{"formula": "GeFe2O4", "sg": "Fd-3m", "xc": "r2SCAN", "magnetic moment [μB per atom]": 1.14}
{"formula": "L12 Ni3Mn", "case": "(001) biaxial strain, ε = -1.5%", "xc": "PBE", "magnetic moment [μB per atom]": 1.22, "experiment": "unstrained Ni3Mn (Cu3Au type (L1_2), Pm-3m): saturation moment per atom 1.02 μB"}
{"formula": "tungstenite (tungsten disulfide)", "sg": "P63/mmc", "case": "-2.25% axial strain in the [11-20] direction", "xc": "GFN1-xTB (tight binding)", "remark": "doubtful: it relaxed to a cell whose proportions differ from the given one's by over 8%", "average electron effective mass [m₀]": 0.82}
{"formula": "Y2Si3O9", "sg": "P63/mcm", "xc": "MACE-MPA-0 (machine-learned potential)", "lowest q = 0 optical phonon frequency ν_opt (minus sign if imaginary) [1/cm]": 46.54}